the reaction HCHO* → HCO* + H* on Ru(0001) precovered with 5.9 CH3 per nm², 1.02 nm² cell | harmonic transition-state theory on optB88-vdW//rev-vdW-DF2 (remark: the same calculation in rev-vdW-DF2 missed its lab check on clean surfaces' barriers; any barrier to entering the layer is left out) | log10 of the reaction probability per collision from the gas (300 °C, if the layer doesn't block it) 0.0
reaction AlH3(N(CH3)3)* → AlH2(N(CH3)3)* + H* on a rhodium (111) surface precovered with 6.0 Cl nm⁻², in-plane cell area 1.01 nm² | harmonic transition-state theory on r2SCAN+rVV10//rev-vdW-DF2 (remark: the same calculation in rev-vdW-DF2 missed its lab check on clean surfaces' barriers; the saddle has no imaginary mode on a rigid slab; the saddle is mainly another motion than the bond's breaking; the slab's lower magnetic state isn't used; may be too fast, as any rise to the separated fragments isn't counted) | log10 of the reaction probability per collision from the gas (300 °C, if the layer doesn't block it) 0.0
dissociation of adsorbed HCOOH into adsorbed HCOO and H on CO-precovered Ir(211) (9.1 CO per nm²), in-plane cell area 1.09 nm² | harmonic transition-state theory on RPBE//rev-vdW-DF2 (remark: any barrier to entering the layer is left out) | log10 of the reaction probability per collision from the gas (300 °C, if the layer doesn't block it) -14.2
the reaction CH3OH* → CH2OH* + H* on Mo(110) precovered with 1.1 PhMe per nm², 1.75 nm² cell | harmonic transition-state theory on r2SCAN+rVV10//rev-vdW-DF2 (remark: the same calculation in rev-vdW-DF2 missed its lab check on clean surfaces' barriers; any barrier to entering the layer is left out) | log10 of the reaction probability per collision from the gas (300 °C, if the layer doesn't block it) -1.9